First-principles data

Formula, Space group, System, Theory, Calculated electronic band gap [eV], lab value
Ti2MoN3, Immm, at 8 GPa, DFT-PBEsol, 0.0, -
Sr2TaSnO6, #123, under an applied pressure of 4.5 GPa, rVV10, 0.0, -
CrVAsP, P3m1, at 1.5 GPa, DFT-r2SCAN, 0.0, -
Cd2LaSbO6, #148, -, GW (G0W0 from PBEsol), 3.2, -
orthorhombic silicon diselenide, -, -, DFT (LDA), 1.5, SiSe2 (phase not stated): band gap 2.4 eV
NbMoN2, #156, at the lattice parameters of HfMoN2, AM05, 0.0, -
Pt3SSe5, #156, +2% (0001) biaxial strain, optB88-vdW, 0.0, -
In5PAs4, #119, -, PBE0, 0.8, -